pristine NiAl (110) facet, surface Ni atom (bonded to 6 Al and 4 Ni, and to N of the adsorbate; 0.1 Å below the adsorbate-free surface's top heavy atom) beside intact adsorbed NH, coverage = 1.08/nm2 by r2SCAN+rVV10 -> shortest Ni–Al bond length 2.41 angstrom, largest bonded Ni–Al distance 2.61 angstrom, lower end of the Ni–Ni bond-length range 2.69 angstrom, length of the longest nickel–nickel bond 2.93 angstrom, Ni–N bond length to the adsorbate 1.96 angstrom